SrZrF6 (strontium zirconium fluoride) (R-3) was studied in PET-MAD-S 1.6 (machine-learned potential), where its formation energy equals -4.1 eV/atom. Within r²SCAN+D3(BJ), AlGa3Te3Se (Cm) (+1% biaxial strain in the (001) plane, other dimensions held) is found to have an energy relative to the unstrained cell of 1.777 meV/atom and a mean in-plane stress, positive in tension of 1.046 GPa. Pb7SiC4 (P3m1) was studied in LDA, where its density of states within about 0.4 eV of the Fermi level equals 0.309 states/eV per atom. Sn3SeTe2 (C2/c) (-0.8% biaxial strain in the (001) plane) was studied in r²SCAN0, where its computed band gap equals 0.3 eV.